First-principles data

PET-OMAD-S+D3(BJ) (machine-learned potential) run on orthorhombic RhAsTe (space group Pca21, No. 29) finished: isotropic shear modulus μ (Hill approximation) = 71.30 GPa, aggregate Young's modulus Y (VRH) = 182.4 GPa, Poisson's ratio (Voigt–Reuss–Hill average) = 0.279, isotropic aggregate VP = 5.102 km/s, polycrystalline shear wave velocity = 2.823 km/s, Debye temperature from elastic constants = 351.6 K
OFR2 run on TiV3O6 (space group R3) (remark: doubtful: it includes the strain energy of another functional's geometry) finished: ΔH_mix relative to V2O3 (R-3c) and Ti2O3 (R-3c) = -16.64 meV per atom
mTASK run on monoclinic SnPt2O6 (space group C2/m, No. 12), 2D sheet, 1-layer slab finished: conduction band minimum below the vacuum level = 4.4 eV
hybrid DFT (HSE06) run on HfIn2, film, in (010) orientation,, thickness of about 14 Å, with substitution of the outermost In by Al finished: density of states within about 0.2 eV of the Fermi energy = 0.287 states/eV per atom